DFT results

When O on N's site in a stack of monoclinic HfO2(010) between TiN(001) electrodes with 3.7 more O per nm² (interface 1, electrode-side interfacial plane, coordination 5 Ti, 9.4×10^13 cm^-2) is calculated with LAK (remark: one site in one model), the Q<sub>Bader</sub>(O) is -1.40 e. When interstitial O in a stack of amorphous SiO2 between W(110) electrodes with 1.8 more O per nm² (3.6 Å inside the electrode from interface 1, 8.8×10¹³ per cm²) is calculated with hybrid DFT (HSE06) (remark: one site in one model), the Q<sub>Bader</sub>(O) is -1.35 e. When interstitial O in a stack of amorphous HfO2 between TaN(001) electrodes with 4.8 more O per nm² (3.2 Å inside the electrode from interface 1, 8.0×10¹³ per cm²) is calculated with LAK (remark: one site in one model), the Q<sub>Bader</sub>(O) is -1.30 e. When a neutral O atom on N's site in clean GaN(10-10) surface (1.32 nm² surface cell) is calculated with r2SCAN+rVV10 (remark: the dopant has lost some of that site's bonds; the reference has a trapped carrier, so it depends on that one's depth), the Bader charge of the O atom (in the third atomic layer) is -1.35 e. We ran r2SCAN+rVV10 on O<sub>i</sub> in CdI2-type HfS<sub>2</sub> and found that its Bader charge on O for defect charge state q = 0 is -1.21 e and its Bader charge on O for defect charge state q = -2 is -1.17 e. We ran DFT (PBEsol) on O on N's site in a stack of monoclinic ZrO2(010) between TiN(001) electrodes with 5.5 more O per nm² (depth in electrode 4.3 Å (from interface 1), coordination 6 Ti, sheet density 9.2×10¹³ cm⁻²) (remark: one site in one model) and found that its Q<sub>Bader</sub>(O) is -1.40 e. We ran DFT (PBEsol) on interstitial O in a stack of monoclinic HfO2(010) between W(110) electrodes (2.5 Å inside the electrode from interface 1, 9.4×10¹³ per cm²) (remark: one site in one model) and found that its Q<sub>Bader</sub>(O) is -1.28 e.